Calculated properties

Li3VS3Se (R3m, #160) by HSE06 hybrid DFT → computed band gap 2.86 eV
double perovskite strontium cobalt tungstate (I4/m, #87) by HSE06 hybrid DFT (remark: not the ground state) → computed band gap 2.46 eV
ScAuAgGa (F-43m, #216) by vdW-DF → computed band gap 0.00 eV
TaV2 (P63/mmc) by BEEF-vdW → computed band gap 0.00 eV [experiment: band gap = 0 eV (C14, a metal, no gap)]
Sc3Pt2Ag3 (10-10) (P-62m, #189), 6.3 Å thick film by DFT (PBEsol) → computed band gap 0.00 eV
Pt6Ni5Al (C2/m), (100) surface, 12.9 Å film by BEEF-vdW → computed band gap 0.00 eV
ordered Cd0.75Mg0.25S (Cm, #8) by GW (G₀W₀@HSE06) → computed band gap 2.80 eV
Cd3Sn2PbAs3Sb3 (Cm, #8) by rev-vdW-DF2 → computed band gap 0.00 eV
silicon disulfide (P4_2/nmc, #137) by RS-DDH → computed band gap 2.99 eV
La2ScZn (110) (P4mm, #99), 10.0 Å thick film by DFT (PBEsol) → computed band gap 0.00 eV
potassium orthovanadate (100) (I-42m, #121), 11.1 Å thick film by HSE06 hybrid DFT → computed band gap 4.31 eV
SrOs2O6 (10-11) (P-31m, #162), 10.2 Å thick film by DFT (PBEsol) → computed band gap 0.00 eV
Ga4TeSeS2 (Pm, #6), sheet, 1-layer by r2SCAN+D3(BJ) → computed band gap 1.93 eV
Zr2Ta3Fe (R-3m, #166) by HSE06 hybrid DFT → computed band gap 0.00 eV
Hf3CSb (100) (Cmcm, #63), 5.2 Å thick film by HSE06 hybrid DFT → computed band gap 0.00 eV
Zr3NbTe8 (R-3m, #166), sheet, 1-layer by HSE06+D3(BJ) → computed band gap 0.00 eV
Cs6TeSO8F2 (F-43m, #216) by evGW0@PBEsol → computed band gap 6.13 eV
Ca3Cu7ZnAg (R-3m, #166) by r2SCAN meta-GGA → computed band gap 0.00 eV
AcZnAsO (101) (P4/nmm, #129), 7.6 Å thick film by TASK → computed band gap 2.03 eV
TaPtCuZn (F-43m, #216) by HSE06 hybrid DFT → computed band gap 0.00 eV
BaPdIn (010) (C2/m, #12), 7.1 Å thick film by HSE06 hybrid DFT → computed band gap 0.00 eV
Cd3Zn2S3Te2 (010) (Cm, #8), 8.3 Å thick film by HISS → computed band gap 3.03 eV
Zr2TiC2 (C2/m), (010) surface, 4.7 Å film by DFT-LDA → computed band gap 0.00 eV
ordered Hf0.5Zr0.5N (P321, #150) by HSE06 hybrid DFT → computed band gap 0.00 eV
Hf2NiGeSi, (010) film, ~8 Å thick, indexed on the ordered crystal's axes, outermost Ge replaced by Pd by SOGGA → computed band gap 0.00 eV
NaHCl2 (Pnnm, #58) by DFT-LDA → computed band gap 5.44 eV
Ti6SnSb2 (10-10) (P-62m, #189), 6.2 Å thick film by r2SCAN+SOC → computed band gap 0.00 eV
SrMg6Al2 (P4/mmm, #123) by HSE06 hybrid DFT → computed band gap 0.00 eV
V8Ru (101) (I4/mmm, #139), 5.6 Å thick film by HSE06 hybrid DFT → computed band gap 0.00 eV
Cd2HgSe2Te (100) (Imm2, #44), 11.0 Å thick film by HSE12+SOC → computed band gap 1.63 eV
La3Al4Ge2 (010) (C2/m, #12), 4.3 Å thick film by DFT (PBEsol) → computed band gap 0.00 eV
Y6P5As (010) (C2/m, #12), 17.9 Å thick film by HSEsol → computed band gap 0.00 eV